amorphous HfO2 with 6.7 OH per nm², methoxo(methyl)bis(methylcyclopentadienyl)hafnium adsorbed on a full inhibitor layer of aniline (bound by aniline + OH* → C6H6N* + H2O; 4.2 per nm²), less one molecule per cell,, 1.19 nm² cell, gas at 10 Pa by transition-state theory on rev-vdW-DF2//r2SCAN+rVV10 (remark: not checked against measurements; one patch of a glass that a learned potential made; with estimated vibrations) -> common logarithm of the fraction of sites occupied by the intact molecule at equilibrium at 250 °C, disregarding reactions -8.8
H/Si(100)-(2×1) at 1 ML coverage (one H on each dimerized Si), band of the symmetric C-H stretch of CH3 bonded to C (one mode per cell) at the reacting site after the step Si-H* + Hf(NEtMe)4 → Si-NEtMe* + HfH(NEtMe)3, 1.2 nm² supercell by rev-vdW-DF2 (remark: the product may have lower forms) -> band position (harmonic approximation) 2940 1/cm
bare Ru(0001), surface Ru atom (bonded to 9 Ru, and to C of the adsorbate; level with the adsorbate-free surface's top heavy atom; one of 6 alike) beside reacted GaMe3 (split into CH3Ga (on Ru) and 2 × CH3 (on Ru)), coverage 0.99 per nm² by RPBE ΔSCF on r2SCAN+rVV10 geometries (remark: its lab check passed, but had no case like this; other products may be lower) -> BE(Ru 3d5/2) relative to the Fermi edge with single-line experimental calibration 279.79 eV, XPS chemical shift of Ru 3d5/2 from the substrate component -0.20 eV
gas-phase negative-ion formation process TeF + e⁻ → F⁻ + Te by B2GP-PLYP-D3(BJ)//ωB97X-D3(BJ) (remark: not checked against measurements) -> 0 K thermochemical threshold energy 0.08 eV
nickel disilicide (space group Fm-3m, #225), free-standing wire, 0.43 nm across and running along [100],, wire stoichiometry Ni2Si4, 6 atoms in the 1D unit cell by DFT-r2SCAN (remark: partly reconstructed from the ideal cut) -> average bond length change upon relaxation from the ideal cut -1.2 %, maximum internuclear distance across the wire 2.7 Å
a-Si3N4 with 4.3 NH2/nm² and 4.3 NH/nm², reaction [C6H3N3]H* + RuO4 → [C6H3N3]ORuO2(OH)* at a full inhibitor layer of benzotriazole (bound by benzotriazole + NH2* → C6H4N3* + NH3; 3.4 per nm²), less one molecule per cell,, 1.16 nm² surface unit cell by r2SCAN+rVV10 (remark: one patch of a glass that a learned potential made; the slab has a lower form) -> Bader atomic charge of the C atom taking part in the reaction, at the transition state 0.07 e, Bader atomic charge of the H atom taking part in the reaction, at the transition state 0.23 e
zinc-blende InP (space group F-43m), P on In's site next to Si on In's site, charge +1, Cs symmetry, local vibrational mode: the 4th highest of 10 found about its light atoms by DFT-r2SCAN (remark: the defect has a further local mode, which wasn't calculated; further local modes may be missing) -> mode kinetic energy fraction on the defect P 0.42, proportion of the vibrational mode's kinetic energy localised on one phosphorus atom 2.27 Å from the defect's phosphorus 0.35, E_kin(atom)/E_kin(mode) for P at 2.29 Å from the defect's P (higher ratio of 2 such atoms) 0.09, kinetic energy distribution (KED) fraction of the mode for P at 2.29 Å from the defect P (lower-share atom of 2) 0.07, angular deviation from ⟨111⟩ of the motion of the phosphorus atom in the defect 15 degrees
amorphous Al2O3 surface bearing 7.2 OH groups per nm², reaction acetone → C3H5O* + H* (as an enolate), 1.11 nm² surface unit cell by r2SCAN+rVV10 (remark: this method missed its lab check on barriers; a lower path may exist; includes a surface proton's move; one patch of a glass that a learned potential made; other bonds change too; the slab has a lower form) -> reaction barrier from the adsorbed state 1.13 eV
amorphous InGaZnO4 with 6.9 OH per nm², reaction O-H* + In(acac)3 → O-In(acac)2* + Hacac (first ligand exchange), 1.16 nm² cell by r2SCAN+rVV10 (remark: crowded by its periodic images; one patch of a glass that a learned potential made) -> zero-point energy correction to the activation energy from the adsorbed state -0.03 eV, ΔE_ZPE of the TS with respect to the separated reactants -0.04 eV
non-crystalline In–Ga–Zn oxide with [In]:[Ga]:[Zn] = 2:1:1, hydroxyl's O at interstitial H (charge +1) by LAK on r2SCAN geometries (remark: such values missed their lab check; a learned potential made the glass; some sites aren't minima in HSE06; some sites include a lasting rearrangement of the glass) -> size of the quadrupole coupling C_Q of ¹⁷O (mean over the 4 sites where it's bonded to 1 In, 1 Ga and 1 Zn) 4.29 MHz
diamond (carbon), Mg at a substitutional site (Mg_C) by DD-RSH-CAM -> trap level E_t − E_v (+/0) 1.56 eV, donor ionization energy (+/0) 4.00 eV, acceptor ionization energy (0/-) 2.26 eV, trap depth E_c − E_t (0/-) 3.29 eV, trap level E_t − E_v (-/2-) 3.14 eV, trap depth E_c − E_t (-/2-) 2.42 eV
H-transfer step from adsorbed CH3CH2CH2CH to the Rh(211) surface, CH3CH2CH2CH* → CH3CH2CH2C* + H* by rev-vdW-DF2 -> breaking C-H bond distance at the TS 1.38 Å, modulus of the imaginary harmonic frequency of the transition structure on a rigid slab 230 1/cm, net Bader charge of the adsorbate at the transition state -0.19 e, ZPE correction to the forward barrier -0.11 eV